Simulation summary

formula  symmetry  system  theory  remark  highest phonon wavenumber at q = 0 (without LO–TO splitting) [cm⁻¹]
La$_2$PtAu  R$\bar{3}$m, no. 166  -  DFT-PBEsol  without LO-TO splitting  138
NaAlAsH  P6$_3$mc, no. 186  at 12 GPa  PBE0  without LO-TO splitting  1842
In$_5$As$_4$Sb  I$\bar{4}$, no. 82  +1.2% shear strain between [001] and [110]  DFT-r2SCAN  without LO-TO splitting  220
CoAg$_7$  I4/mmm, no. 139  on the lattice of CoPd7  MACE-MPA-0 (machine-learned potential)  without LO-TO splitting  232
MoPt  P4/mmm, no. 123  -  HSE12s  without LO-TO splitting  198
Ag$_2$ZnCl$_4$  I$\bar{4}$, no. 82  -  DFT-r2SCAN  without LO-TO splitting  279
La2NiZn  Amm2  at 3 GPa  DFT-PBEsol  without LO-TO splitting  198
Ba2BiI  R-3m  -  PET-OMAD-S (machine-learned potential)  without LO-TO splitting  95
K$_2$Ag$_2$ThS$_4$  C2/m, no. 12  -  DFT-HSE06  without LO-TO splitting  286
Cs$_2$Rb$_2$K$_3$NaS$_4$  Fmm2, no. 42  -  DFT-r2SCAN  without LO-TO splitting  194
ThSe$_2$Cl$_2$  C2/m, no. 12  +1.5% biaxial strain in the (001) plane  rVV10  without LO-TO splitting  263
CdSn2I6  C2/m  -0.5% uniaxial strain along [100]  r2SCAN+rVV10  without LO-TO splitting  140